Calculated properties

amorphous Si40O40N18C10H14 cell representing SiOCN with 11 at.% H, reaction Si-N + H2O → Si-OH + H-N of one molecule with one Si-N bond, cleavage of one typical 1.76 Å bond between the attacked Si (bonded to 2 O, 2 N) and N (bonded to 3 Si, at 119° and 124° to the cleaved bond) | r2SCAN on r2SCAN+rVV10 geometries (remark: not checked against measurements; the glass is a bond-switching model; includes a lasting rearrangement of the glass) | energy of the molecule beside the bond before it reacts (relative to the free gas and the empty glass): -0.45 eV
bare α-Al2O3 (0001) substrate, surface Al atom (bonded to 3 O, and to N of the adsorbate; 0.3 Å above the adsorbate-free surface's top heavy atom; one of 3 alike) beside intact adsorbed Zr(NEtMe)4, surface coverage 0.73 nm⁻² | r2SCAN on r2SCAN+rVV10 geometries | Bader charge of Al (ground state): 2.46 e | Bader charge of Al (with the core hole, counting its charge): 2.92 e | range of the initial-state Al 2p3/2 shifts over the like atoms (highest less lowest): 0.05 eV